Simulation summary

| Compound | Space group | Case | Functional | Result |
|---|---|---|---|---|
| orthorhombic Sn<sub>3</sub>Mg<sub>2</sub>Se<sub>2</sub>Te<sub>3</sub> | Immm | +1.5% (001) biaxial strain, out-of-plane dimension fixed | PET-MAD-S 1.6 (machine-learned potential) | energy relative to the unstrained cell 3.985 meV/atom; mean in-plane stress, positive in tension 1.472 GPa |
| orthorhombic Co<sub>3</sub>Ni<sub>3</sub>GeSi<sub>5</sub> | Pmm2 | under biaxial strain of -0.5% in the (001) plane | PET-OMat-S (machine-learned potential) | energy relative to the unstrained cell 0.552 meV/atom; mean in-plane stress, positive in tension -1.519 GPa |
| Bi2O2S | Pnnm | +1% biaxial strain in the (100) plane | PBEsol | energy relative to the unstrained cell 1.475 meV/atom; mean in-plane stress, positive in tension 1.542 GPa |
| orthorhombic Cu<sub>6</sub>SiGe | Pmm2 | -2% [100] uniaxial strain | MACE-MPA-0 (machine-learned potential) | energy relative to the unstrained cell 1.899 meV/atom; uniaxial stress, positive in tension -2.482 GPa |